- AlAs<sub>2</sub>Ga [P3m1, #156]: PBEsol+D3(BJ) structural energy difference relative to the Pmc21 form -2.09 meV per atom
- CdZnO2 [P3m1]: LAK (remark: doubtful: it includes the strain energy of another functional's geometry) structural energy difference relative to the Pmc21 form 44.80 meV per atom
- CdSe<sub>2</sub>Zn [P-4m2, #115]: GGA-PBE structural energy difference relative to the Pmc21 form 1.24 meV per atom